According to HSE06, SrCaCr(PO$_{4}$)$_{2}$ [P-1] has a calculated band gap E$_{g}$ of 5.0 eV.
According to r²SCAN, Sc$_{5}$Sb [P-62m] has a calculated band gap E$_{g}$ of 0.0 eV.
At the HSE06 level, RbCeSi2O6 [C2/c] shows a calculated band gap E$_{g}$ of 4.4 eV.
According to HSE06, Cs2RbPO4 [Imm2] has a calculated band gap E$_{g}$ of 4.8 eV.
According to HSE06, LaRhPdGe$_{2}$ [P4/nmm] has a calculated band gap E$_{g}$ of 0.0 eV.
At the HSE06 level, Cs$_{2}$MnPo$_{2}$ [Ibam] shows a calculated band gap E$_{g}$ of 2.4 eV.
At the HSE06 level, C$_{14}$H$_{19}$IN$_{2}$ [P-1] shows a calculated band gap E$_{g}$ of 4.6 eV.
At the HSE06 level, Zr$_{2}$Se$_{3}$ [C2/m] shows a calculated band gap E$_{g}$ of 0.0 eV.